Computed values

| crystal | symmetry | case | functional | density of states N(E) averaged over approximately EF ± 0.4 eV [states/eV per atom] |
|---|---|---|---|---|
| Cr-Cu-Al compound CrCuAl | No. 129 | Zn-for-Al substitution (Zn_Al), 1-in-8 replacement | DFT-PBEsol | 0.467 |
| Sc-Pd-Zn-In compound Sc₂Pd₄ZnIn | No. 166 | Ta-for-Sc substitution (Ta_Sc), 1-in-8 replacement | WC | 0.557 |